[vdW-DF2] Ag8In in I4/mmm, (100) slab, 4.3 Å slab (remark: doubtful: it includes the strain energy of another functional's geometry): γ_surf = 0.71 J/m2
[DFT-r2SCAN] Ag2Zn2TeO6 in C2/m, (010) slab, 4.6 Å slab: γ_surf = 0.71 J/m2
[DFT-HSE06] Mg3Hf3Zr in P63/m, (0001) slab, 9.9 Å slab (remark: doubtful: it includes the strain energy of another functional's geometry): γ_surf = 1.37 J/m2
[PET-MAD-S 1.6 (machine-learned potential)] Cd4HgSeTe4 in Imm2, (100) slab, 4.5 Å slab: γ_surf = 0.22 J/m2
[revTPSS] ZrSSe in Pnma, (010) slab, 7.7 Å slab (remark: doubtful: it includes the strain energy of another functional's geometry): γ_surf = 0.73 J/m2
[DFT-PBEsol] LaPd2Ga2 in P4/nmm, (100) slab, 4.4 Å slab: γ_surf = 1.20 J/m2
[vdW-DF] Mg4YPt2 in P42/mnm, (001) slab, 6.7 Å slab (remark: doubtful: it includes the strain energy of another functional's geometry): γ_surf = 1.15 J/m2
[DFT-r2SCAN] SrZn2Sn2 in P21/m, (100) slab, 9.4 Å slab: γ_surf = 0.63 J/m2